Simulation summary

At the r²SCAN level, an O atom (neighbours Ga at 1.96 Å (which has 4 O), Ga at 1.96 Å (4 O), Zn at 2.13 Å (5 O), In at 2.30 Å (6 O); 2.68 Å from the defect) at an O vacancy (charge +1; the missing O was bonded to 1 In, 1 Ga and 2 Zn; nearest metals In at 1.7 Å, Ga at 2.0 Å, Zn at 2.3 Å, Zn at 2.6 Å and Ga at 3.5 Å) in a-InGaZnO4 (cooling rate 3 K/ps) (remark: not checked against measurements; a learned potential made the glass; this form is never the stable one in HSE06) shows an isotropic ¹⁷O hyperfine constant a_iso of -32.2 MHz, a ¹⁷O HFC tensor principal value of least magnitude of -24.1 MHz, an intermediate-magnitude principal value of the ¹⁷O hyperfine tensor of -24.3 MHz and an oxygen-17 principal hyperfine parameter A of largest magnitude of -48.2 MHz.

At the transition-state theory on r2SCAN+rVV10 level, MoOF4 adsorbed on a full inhibitor layer of (dimethylamino)trimethylsilane (bound by SiMe3(NMe2) + H* → SiC3H9* + C2H7N; 2.8 per nm²) on a-SiO2 with an OH site density of 4.1 sites/nm² (in-plane cell area 1.45 nm²) (remark: not checked against measurements; one patch of a glass that a learned potential made; the slab has a lower form; with estimated vibrations) shows a log10 of the first-order rate constant for molecular desorption in s⁻¹ at 250 °C of 12.4.